First-principles data

According to PET-OMat-S (machine-learned potential), neutral S(i) in Sn4S5Te3 [P3m1] (36-atom cell, from the pure elements) (remark: doubtful: it includes the strain energy of another functional's geometry) has a formation enthalpy of 0.36 eV.
At the mBEEF level, neutral Be(Mo) in Be12Mo [I4/mmm] (52-atom cell, Mo-rich) (remark: doubtful: it includes the strain energy of another functional's geometry) shows a formation enthalpy of 2.80 eV.
According to HSE06 hybrid DFT, a neutral Ti-on-Mo antisite in Ti5MoCu2 [I4/mmm] (32-atom cell, from the pure elements) (remark: doubtful: it includes the strain energy of another functional's geometry) has a formation enthalpy of 0.46 eV.
At the DFT (PBEsol) level, neutral V(Ga) (site 2 of 3) in Ba4Ga3Ge [Pmm2] (32-atom cell, from the pure elements) shows a formation enthalpy of 1.14 eV.
At the r²SCAN+D4 level, neutral V(Sb) in In3AlAs3Sb [Pmm2] (32-atom cell, from the pure elements) shows a formation enthalpy of 3.27 eV.
At the DFT (PBEsol) level, neutral Ca(Ni) in CaNi4Au8 [C2/m] (26-atom cell, from the pure elements) shows a formation enthalpy of 0.08 eV.
According to r2SCAN meta-GGA, a neutral H interstitial in Rh2Ga2Ge [P-3m1] (30-atom cell, from the pure elements) has a formation enthalpy of 0.41 eV.
According to PET-MAD-S 1.6 (machine-learned potential), a neutral In vacancy in ZrAuIn [P63/mmc] (36-atom cell, from the pure elements) has a formation enthalpy of 0.85 eV.
According to r2SCAN meta-GGA, neutral V(Al) (site 2 of 4) in Sr3CaAl8 [Cm] (36-atom cell, from the pure elements) has a formation enthalpy of 1.22 eV.
At the PET-OMat-S (machine-learned potential) level, a neutral Ti vacancy (site 2 of 3) in MgTi5Ni6 [C2/m] (24-atom cell, from the pure elements) shows a formation enthalpy of 1.98 eV.
According to DFT (PBEsol), neutral V(Pt) (next to 9 Pt and 3 W) in WPt5 [R32] (24-atom cell, W-rich) has a formation enthalpy of 1.34 eV.
According to HSE06 hybrid DFT, neutral Si(Te) in a sheet of Si2Te (24-atom cell, Si-rich) (remark: doubtful: it includes the strain energy of another functional's geometry) has a formation enthalpy of 1.42 eV.
According to rev-vdW-DF2, neutral Vac(W) in NbVW [Imma] (36-atom cell, from the pure elements) (remark: doubtful: it includes the strain energy of another functional's geometry) has a formation enthalpy of 3.55 eV.
At the r²SCAN+rVV10 level, a neutral Cu vacancy in Cu3SbSe4 [P-43m] (32-atom cell, from the pure elements) shows a formation enthalpy of 0.63 eV.
At the r2SCAN meta-GGA level, neutral V(Se) (site 4 of 7) in SnPt3SSe7 [P3m1] (36-atom cell, from the pure elements) (remark: doubtful: it includes the strain energy of another functional's geometry) shows a formation enthalpy of 1.81 eV.
According to DFT-LDA, neutral Al(V) in V2Al3 [C2/m] (30-atom cell, V-rich) (remark: doubtful: it includes the strain energy of another functional's geometry) has a formation enthalpy of 0.89 eV.
According to r2SCAN meta-GGA, neutral V(Ag) (next to 12 Ag) in Ag7Al [C2/m] (32-atom cell, Ag-rich) has a formation enthalpy of 0.86 eV.
According to r²SCAN+SOC, neutral V(Pd) (site 1 of 4) in Pd13Tl9 [P-3m1] (44-atom cell, Tl-rich) (remark: doubtful: it includes the strain energy of another functional's geometry) has a formation enthalpy of 0.60 eV.
At the DFT (PBEsol) level, neutral H(i) in Zr7Te [Fm-3m] (32-atom cell, Zr-rich) shows a formation enthalpy of -0.58 eV.
According to SG4, neutral Pt(i) in La3PtSi3 [P-1] (28-atom cell, from the pure elements) (remark: doubtful: it includes the strain energy of another functional's geometry) has a formation enthalpy of 0.02 eV.
At the HSE06 hybrid DFT level, neutral Vac(V) in V3Mn [Pm-3n] (32-atom cell, V-rich) (remark: doubtful: it includes the strain energy of another functional's geometry) shows a formation enthalpy of 2.77 eV.
At the r2SCAN meta-GGA level, a neutral Zn vacancy (site 4 of 5) in Be2Zn5S4Se3 [R3m] (56-atom cell, from the pure elements) (remark: doubtful) shows a formation enthalpy of 3.36 eV.
At the r2SCAN meta-GGA level, a neutral Pt vacancy in PtNi3Al4 [I4/mmm] (32-atom cell, from the pure elements) shows a formation enthalpy of 2.28 eV.
At the HSE06 hybrid DFT level, a neutral Mo-on-Nb antisite in NbMo5 [C2/m] (36-atom cell, Nb-rich) (remark: doubtful: it includes the strain energy of another functional's geometry) shows a formation enthalpy of 0.35 eV.
At the r²SCAN+D3(BJ)-ATM level, neutral V(Ti) in a sheet of Ti2CF2 (45-atom cell, from the pure elements) (remark: doubtful) shows a formation enthalpy of 3.42 eV.
At the DFT (PBEsol) level, neutral B(i) in ZrIrGa2 [Cmcm] (32-atom cell, from the pure elements) (remark: doubtful) shows a formation enthalpy of 1.41 eV.
At the HSE06 hybrid DFT level, neutral V(Se) in K2PbSSe [P-1] (30-atom cell, from the pure elements) shows a formation enthalpy of 2.62 eV.
At the r²SCAN+rVV10 level, a neutral B-on-Ge antisite in Co6BGe2 [P-62m] (27-atom cell, from the pure elements) (remark: doubtful: it includes the strain energy of another functional's geometry) shows a formation enthalpy of 0.19 eV.
At the HSE06 hybrid DFT level, neutral V(W) (next to 10 Si) in W3Mo2GeSi9 [Fmm2] (45-atom cell, from the pure elements) (remark: doubtful: it includes the strain energy of another functional's geometry) shows a formation enthalpy of 3.73 eV.
According to HSE06 hybrid DFT, neutral H(i) in Ba2SnBi2 [P4/mbm] (30-atom cell, from the pure elements) (remark: doubtful: it includes the strain energy of another functional's geometry) has a formation enthalpy of 0.40 eV.
At the SevenNet-l3i5 (machine-learned potential) level, neutral V(Rh) in RhPdNi2Ge2 [P4mm] (24-atom cell, from the pure elements) shows a formation enthalpy of 0.77 eV.
At the HSE06 hybrid DFT level, a neutral Lu-on-Y antisite (site 2 of 3) in La2Y3LuO9 [P3m1] (45-atom cell, from the pure elements) (remark: doubtful: it includes the strain energy of another functional's geometry) shows a formation enthalpy of 0.25 eV.